Computed values

With PBE, we obtain for the (0001) surface plane of W<sub>4</sub>Cr (R-3m, rhombohedral) (13.5 Å thick film) a mean nearest-neighbour (NN) spacing of 2.617 Å, a separation of the film's two opposite outermost atomic planes of 12.24 Å and a shortest interatomic distance of 2.479 Å.
With PBEsol, we obtain for vanadium-site bismuth (Bi<sub>V</sub>) (site 2 of 2) in TiV<sub>3</sub>O<sub>8</sub> (C2/m, monoclinic) (substituted fraction x = 1/9) a cell parameter a of 9.240 Å, a cell length b of 5.855 Å, a c of 4.587 Å, a mean distance between the dopant and its 6 nearest neighbours of 2.248 Å and a relative change in volume per atom of 5.407 %.